r2SCAN+U predicts that Mn5V4O12 [C2/c] has a theoretical least direct gap of 0.68 eV.
DFT-HSE06 predicts that the indium telluride InTe₂ [#58] has a theoretical band gap of 0.10 eV.